compound; space group; system; method; remark; result; measured
TiPtO4; I41md; (100) surface, 9.7 Å film; DFT (PBEsol); -; WF 6.77 eV; -
orthorhombic platinum monosilicide; -; (0 0 1) surface plane, 5.9 Å thick; DFT (PBEsol); -; surface formation energy 1.70 J/m²; -
L1₂-ordered Pt₃Ag; -; lead substituting for silver, doped with 25% lead; HSE06 hybrid DFT; -; density of states N(E) averaged over approximately E_F ± 0.4 eV 0.671 states/eV per atom; -
Ba5Al5Si; P-6m2; La substituting for Ba (5-fold site), 1 in 15; r2SCAN meta-GGA; -; ΔE_sub -0.48 eV; -
Si2Se; -; neutral Si vacancy (next to 4 Si) in a sheet, 24-atom cell; DFT (PBEsol); doubtful; ionization energy 4.97 eV; -
LaNi₆Ge₄; P6̄m2; -; DFT-LDA; -; density of states N(E) averaged over approximately E_F ± 0.4 eV 0.603 states/eV per atom; -
VPd₅; Cmmm; (1 0 0) surface plane, 3.8 Å thick; DFT-LDA; -; "density of states N(E) averaged over approximately E_F ± 0.2 eV 1.085 states/eV per atom; spin polarization near the Fermi level 50.25 %; maximum spin magnetic moment on a single atom 0.983 μB"; -
Rb3NbSe3Te; R3m; neutral Te-on-Se antisite, 32-atom cell, from the pure elements; SevenNet-l3i5 (machine-learned potential); -; energy of formation 0.58 eV; -
ordered ScAs₀.₅Sb₀.₅; R3̄m; germanium substituting for antimony, 1 in every 7 substituted; HSE06 hybrid DFT; -; density of states N(E) averaged over approximately E_F ± 0.4 eV 0.153 states/eV per atom; -
BaSrPtGe; R3m; (112̄0) surface plane, 11.0 Å thick; mBEEF; -; calculated energy gap 0.00 eV; -
TiMo₆; Fmmm; (1 0 0) surface plane, 6.3 Å thick; HSE06 hybrid DFT; doubtful: it includes the strain energy of another functional's geometry; surface formation energy 3.43 J/m²; -
Sr2Ga3Al; P-6m2; neutral Al interstitial, 24-atom cell, from the pure elements; DFT (PBEsol); -; energy of formation 0.92 eV; -
Zr₄C₂SbAs; P6̄m2; neutral interstitial oxygen atom, supercell size: 32 atoms; r2SCAN meta-GGA; -; largest displacement magnitude among host-lattice atoms 0.323 angstrom; -
TiSn₃S₆Se₂; P3m1; indium substituting for tin (site 3 of 3), 1 in every 12 substituted; rVV10; doubtful: the moment doesn't fit the electron count, so bands are partly filled on this k-mesh; calculated energy of the lowest unoccupied state relative to the highest occupied state 0.000 eV; -
stannous telluride; Pnma; -; rVV10; -; calculated energy gap 0.23 eV; SnTe (NaCl type, Fm-3m): band gap = 0.18 eV (at L)
TaAsTe; Immm; (0 0 1) surface plane, 6.4 Å thick; DFT (PBEsol); -; surface formation energy 1.22 J/m²; -
MgZn₃SSe₃; P3m1; neutral zinc vacancy (next to 4 Se), 32-atom host supercell, chemical potentials taken from the elemental phases; r2SCAN meta-GGA; doubtful; energy of formation 3.88 eV; -
AgTl₂AsSe₄; P1; mercury substituting for silver, 1 in every 4 substituted; HSE06 hybrid DFT; -; "calculated max. energy gap near E_F 1.443 eV; calculated energy of the lowest unoccupied state relative to the highest occupied state 0.000 eV"; -
Hf4ZrS8Te2; -; P substituting for S (site 2 of 4) in a sheet, 1 in 24; PET-MAD-S 1.6 (machine-learned potential); -; ΔE_sub 2.26 eV; -
CaNi₂SiAs; I4mm; gallium substituting for arsenic, 1 in every 5 substituted; r²SCAN+SOC; -; ΔE_sub 0.80 eV; -
Ag₃NO₃Se; R3c; germanium substituting for selenium, 1 in every 4 substituted; DFT-LDA; -; "total magnetic moment per cell 0.000 μB; maximum spin magnetic moment on a single atom 0.000 μB"; -
Cd₂ZnSeTe₂; I4̄m2; (1 0 0) surface plane, 11.0 Å thick; HSE06 hybrid DFT; -; ionization energy 5.77 eV; -
AsOF; P2₁/c; phosphorus substituting for arsenic, 1 in every 8 substituted; r²SCAN+D3(BJ); -; "calculated max. energy gap near E_F 4.228 eV; calculated energy of the lowest unoccupied state relative to the highest occupied state 4.228 eV"; -
Sc₃CoCu₂; Cmmm; neutral scandium vacancy (14-fold site), 24-atom host supercell, chemical potentials taken from the elemental phases; DFT (PBEsol); -; energy of formation 2.02 eV; -